Simulation summary

Ge(111) surface with each topmost Ge atom bonded to one H atom, etch step (*Ge)SiHF2 + HF(g) → *GeH + SiHF3(g) (HF breaking the last Si-Ge back bond), 1.25 nm² cell | rev-vdW-DF2//r²SCAN+rVV10 (remark: r2SCAN+rVV10 missed its lab check on barriers) | forward barrier from the adsorbed state: 1.26 eV | energy of the transition state with respect to the infinitely separated reactants: 1.03 eV | reverse barrier from the adsorbed products: 2.31 eV
H-terminated Si(111) with one H per top-layer Si atom, etch step (*Si)SiH3 + H2O(g) → *SiH + SiH3(OH)(g) (H2O breaking the last Si-Si back bond), 1.15 nm² cell | ωB97M-V//r²SCAN+rVV10 with a CCSD(T) cluster correction (remark: r2SCAN+rVV10 missed its lab check on barriers) | activation energy E_a, referenced to the adsorbed state: 1.62 eV | E_TS − E_separated reactants: 1.49 eV | reverse barrier from the adsorbed products: 2.19 eV | overall energy barrier, desorption included (largest energy rise from any state to any later state): 1.62 eV